1. RhAsSe [P2$_1$3, cubic]: QSGW QSGW direct band gap 1.94 eV
2. X1-lanthanum oxyorthosilicate: QSGW QSGW direct band gap 8.13 eV
3. Zn3MoN4 [Pmn21]: QSGW QSGW direct band gap 4.10 eV
4. Ta$_2$SiTe$_4$ [P2$_1$/c, monoclinic]: QSGW QSGW direct band gap 0.66 eV
5. ordered Sn$_{0.25}$Ge$_{0.5}$Si$_{0.25}$ [I$\bar{4}$2d, tetragonal]: QSGW QSGW direct band gap 1.27 eV
6. In$_2$HfTe$_4$ [P$\bar{3}$m1, trigonal]: QSGW QSGW direct band gap 1.44 eV